Computed values

formula  space group  functional  remark  E_f [eV per atom]
SnAs (tin arsenide)  #160  HSE06+D3(BJ)  doubtful: it includes the strain energy of another functional's geometry  -0.03
Ag6P2STe7  #6  PBEsol+D3  doubtful: it includes the strain energy of another functional's geometry  0.22
InSSbSn  #160  r2SCAN+rVV10  -  -0.28
Ti2Pd3  Cmcm  PET-OMat-S (machine-learned potential)  -  -0.61
H4I8LaSc3  #44  rVV10  -  -1.31
Br5Cs2ITi  #107  r2SCAN  -  -1.81
CaTa2O6 (calcium metatantalate)  #12  HSE06  -  -3.09
PuZn2  #227  r2SCAN  -  -0.30
Mg3CdSeTe3  Amm2  r2SCAN  -  -1.00
Al4Pt2Rh  #166  HSE06  doubtful: it includes the strain energy of another functional's geometry  -1.23
MoSSe3W  #10  rVV10  -  -0.63
Nb3Se4  #176  HSE06  doubtful: it includes the strain energy of another functional's geometry  -1.06
Hf2MnO3  #190  HSE06  -  -2.28
BrF2IRb2  #63  HSE06  -  -1.89
KGeF2Cl  P21/m  SevenNet-0+D3(BJ) (machine-learned potential)  -  -2.18
Ni4Co8Pd3Pt  P3m1  HSE06  doubtful  -0.19
HfZrCuSi4  Cmcm  r2SCAN  -  -0.56
3R-calcium digermanide  -  rMS-RPBEl  doubtful: it includes the strain energy of another functional's geometry  -0.47
Cd3Ga3V  #166  HSE06  -  0.04
Ag2Al7Ca2La  #166  HSE06  doubtful: it includes the strain energy of another functional's geometry  -0.39
CdMgS2  #8  HSE06  -  -1.14
Cl5Cs4Tl  #79  PBEsol  -  -1.81
Cl5CuLi4  #160  PBEsol  -  -1.58
MnRhTe  #216  PBEsol  -  -0.16